Simulation summary

reaction Co(iPr-amd)2(g) + 4 SiH2Cl2(g) → CoSi2(s) + 2 SiHCl3(g) + 4 CH3CCH(g) + 2 CH3CN(g) + 8 H2(g) + N2(g) + 2 HCl(g), iPr-amd: N,N'-diisopropylacetamidinate / ωB97M(2) with measured sublimation enthalpies and rev-vdW-DF2's formation energy of the solid (remark: the same calculation in ωB97M-V missed its lab check) / enthalpy of reaction at 298 K: 10.71 eV
the reaction H2* → 2 H* on Al/Sc-terminated Al3Sc(111) precovered with 8.6 CH3 per nm², 1.16 nm² cell / rev-vdW-DF2 (remark: not checked against measurements) / Δ$_r$E for separately adsorbed species: -0.53 eV
adsorbate-free CuO(111), reaction CuCl2* + NH3(g) → CuCl2(NH3)* at a top Cu atom (originally bonded to 3 O), cell area 1.39 nm² / RPBE//r²SCAN+rVV10 (remark: not checked against measurements; a state may be metastable; its electronic state is in doubt; r2SCAN+rVV10 distorts this crystal's cell) / reaction energy of the ligand's uptake: -0.45 eV
the gas-phase dissociative ionization e⁻ + ZrH(vinyl)3 → Zr(vinyl)3 + H⁺ + 2 e⁻ / CCSD(T)//ωB97X-D3(BJ) (remark: not checked against measurements) / thermodynamic energy threshold E$_{thr}$ at 0 K: 16.61 eV
amorphous oxide with a metal composition of In:Ga:Zn = 2:1:2, O atom (neighbours Ga at 1.85 Å (which has 5 O), Zn at 1.97 Å (4 O), In at 2.20 Å (6 O), In at 2.58 Å (6 O)), no defects, quench #6, broadening = 1 eV, energy calibrated to expt. ZnO peak / r²SCAN with a full core hole (remark: not checked against measurements; a learned potential made the glass) / O K-edge XAS peak cross-section (1st of 3 peaks): 1.07 Mb / peak absorption cross section at the oxygen K edge (2nd peak out of 3): 0.75 Mb / O K-edge XAS peak height (absolute cross section, 3rd of 3 peaks): 0.51 Mb
2H-aluminum nitride, defect pair of a native N interstitial and Al-site B, charge +1, Cs symmetry, local vibrational mode: the 2nd highest of 2, mostly of atoms other than the defect's N and B, in a phonon gap / r2SCAN (remark: its lab check passed, but had no case like this; the ground state's spin is unsure) / harmonic wavenumber: 592 1/cm / harmonic local-mode frequency with boron-10 substituted for the defect's boron-11 atom: 593 1/cm
Ti substituting for Co at the coincidence interface of Si-terminated CoSi2(111) with Ti(0001), one solute atom per 0.86 nm², matched at 7:12 surface cells, rotated by 10.9°, Ti strained by -2.2% and -2.2% / RPBE (remark: not checked against measurements; an idealized interface, with no sites tried inside the Ti; the partner has distorted; holds only for this coverage, and its sign changes in a wider cell; the interface was relaxed in a higher electronic state; the solute relaxes over 1 Å off that site) / segregation energy from its most stable form, off the lattice sites beside an empty Co site, in bulk CoSi2 (negative if bound) (most stable site): -0.02 eV
Mo2C (Pbcn), Rh migration by the vacancy mechanism, on Mo's site, paired with a vacancy of Mo, axes a < c < b / RPBE on r²SCAN geometries (remark: the same calculation in r2SCAN missed its lab check) / E$_a$ for diffusion at constant c$_v$: 2.32 eV